First-principles data

compound, system, theory, shortest bond from adsorbate Br to surface Ti [angstrom]
Br2 adsorbed on bare TiN(100), "coverage 0.86 per nm², reacted: split into 2 × Br (on Ti), 1 Br-Br bond opened", RPBE, 2.55